Calculated properties

## gaseous Rh(NH3), name: amminerhodium
ωB97M-V//ωB97X-D3(BJ) results
remark: more diffuse functions might bind the anion more; the ion is at best metastable
Rh 5s component of the MO hosting the attached electron after geometry relaxation of the anion: 69 %
Rh 4d component of the MO hosting the attached electron after geometry relaxation of the anion: 11 %
N 2s component of the MO hosting the attached electron after geometry relaxation of the anion: 4 %
fraction of the relaxed anion's excess-electron orbital outside the occupied free-atom shells: 12 %
RMS radius of the excess-electron orbital in the relaxed anion: 3.1 Å